First-principles data

Crystal & Symmetry & System & Theory & Result & lab value \\
\hline
triclinic Gd$_3$CuO$_6$ & P$\bar{1}$, no. 2 & - & HSE06 & computed E$_g$ (direct) 2.50 eV; computed electronic band gap E$_g$ with SOC included 2.15 eV & - \\
Sc4Zn & C2/m & (010) surface & PBEsol & surface energy per unit area 1.31 J m⁻² & - \\
antiperovskite Co$_3$InN(100) surface & - & - & r²SCAN & surface energy per unit area 1.35 J m⁻² & - \\
monoclinic Nd$_2$GeO$_5$ & P2$_1$/c, no. 14 & - & r²SCAN & theoretical density 6.31 g/cm^3; energy relative to competing phases -16 meV atom⁻¹ & Nd2GeO5 (phase not stated): density 6.55 g/cm³ \\
tetragonal Zr$_5$BN$_4$ & I4/m, no. 87 & - & r2SCAN, from the optical spectrum & plasma frequency of the conduction electrons 5.72 eV & - \\
orthorhombic CoAl$_6$ & Cmcm, no. 63 & - & r2SCAN+rVV10 & theoretical density 3.59 g/cm^3; energy relative to competing phases 57 meV atom⁻¹; E$_{coh}$ 4.08 eV per atom; DOS at E$_F$ 0.42 per eV per atom & - \\
cubic cadmium pyrotantalate & Fd$\bar{3}$m, no. 227 & - & r²SCAN & phonon thermal conductivity κ$_{ph}$ in the direction where it is highest, from the Boltzmann equation with r2SCAN at 300 K 2.14 W/m·K & - \\
IrTe2 & P-3m1 & - & vdW-DF3-opt2 & enthalpy of formation -0.24 eV per atom & - \\
Zn2TeS & Cm & - & HSE06 & computed E$_g$ (direct) 2.16 eV & - \\
orthorhombic BiMnInO$_5$ & Pbam, no. 55 & - & r2SCAN+U & magnetic moment per atom 0.00 μ_B/atom & - \\
triclinic Ga$_7$AlO$_{12}$ & P$\bar{1}$, no. 2 & - & an independent-particle absorption spectrum (r2SCAN, shifted to HSE06's gap) & computed energy of the absorption threshold above the fundamental gap 0.12 eV; birefringence (λ = 589 nm) 0.020; real refractive index (589 nm) 1.87 & - \\
CuTa2Te4 & Pm & - & vdW-DF3-opt2 & average volume per atom 24.2 A^3/atom & - \\